Computed values

| Crystal | System | Theory | Remark | Result |
|---|---|---|---|---|
| heavily doped InGaZnO4 (R3m) in which 3.1×10²¹ lanthanum atoms per cm³ replace 25% of the indium atoms | crystal with Ga and Zn in separate layers, periodic array of neutral dopants, at the undoped r2SCAN lattice, no spin-orbit coupling | HSE06 on r2SCAN geometries | not checked against measurements | doping-induced valence band edge shift (aligned at the host cores) -0.009 eV; unfolded spectral weight of the valence band maximum 94 %; percentage contribution of lanthanum to the valence band maximum (VBM) 0.5 %; energy shift of the bottom of the conduction band on doping, with the cores of the host atoms lined up 0.325 eV; CBM spectral weight 88 %; CBM weight on La 0.7 % |
| aqueous-phase deprotonation step [CrF3(H2O)3] → [CrF3(OH)(H2O)2]⁻ + H⁺ | - | PBE0-D3(BJ)/SMD//B3LYP-D4 with 12 explicit outer waters | the same calculation in ωB97M-V/SMD missed its lab check; the method's mean absolute error on like measurements is 2.2 log units | pK_a at 25 °C 4.8 |
| a single Ni adatom on Si(100)-(2×1), with one H on each dimer atom | including any reaction with the surface | HSE06+D3(BJ)//r2SCAN+rVV10 | the same calculation in r2SCAN+rVV10 missed its lab check; an atom lies within the surface; it reacts with the surface, and a lower structure may well be missing | adatom adsorption energy vs. free atom, sign chosen so that positive means bound 3.35 eV |
| H atom in an interstitial position near the boundary between monoclinic HfO2(001) and amorphous SiO2 | 1.5 Å into the amorphous SiO2 from interface 1, bonded to 1 O at charge +1, bonded to 1 Si at charge -1, Fermi level at the VBM of monoclinic HfO2, against H2 molecules | HISS | one site in one model; not checked against measurements | defect formation energy E_f for q = +1 -4.11 eV; defect formation energy E_f for q = -1 5.34 eV |
| the gas-phase reaction cyclo[C(CH(CH3)2)CH2CH2CH(CH3)CH2CH] → cyclo[C(C(CH2)(CH3))CH2CH2CH(CH3)CH2CH] + H2 | - | r2SCAN-D4//PBE0-D3(BJ) | not checked against measurements | ΔH_rxn at 298 K 105.2 kJ mol⁻¹ |
| unsaturated bond on a Si atom bonded to three other Si atoms, close to the interface of HfSiO4 on Si(001) | 0.6 Å into the Si from interface 1, the upper (001) face of Si against HfSiO4, total charge 0, reaction: Si• + H2O → Si-OH + H | LC-ωPBE | one path at one site in one model; the released atom ends up bonded, not free; an end point may not be fully relaxed; more than one step, with one saddle converged; not checked against measurements | transition-state energy relative to the isolated neutral dangling bond and gas-phase H2O 1.05 eV |
| gas-phase reaction Ti(OH)3 → Ti(OH)2 + OH | - | a collision-limit estimate on r2SCAN-D4//PBE0-D3(BJ) | not checked against measurements | log10 of an upper bound on the high-pressure rate constant in s⁻¹ at 200 °C -37.8; log10 of an upper bound on the high-pressure rate constant in s⁻¹ at 300 °C -28.4; log10 of an upper bound on the high-pressure rate constant in s⁻¹ at 400 °C -21.7 |
| gaseous Ga(NEt2)⁺ | doublet, cation of: (diethylamido)gallium | ωB97X-D3(BJ) | - | Hirshfeld charge on Ga 0.52 e; total Hirshfeld charge of the N(C2H5)2 fragment 0.48 e; net Hirshfeld spin population at the Ga site 0.03; Hirshfeld spin population on the NEt2 ligand 0.97 |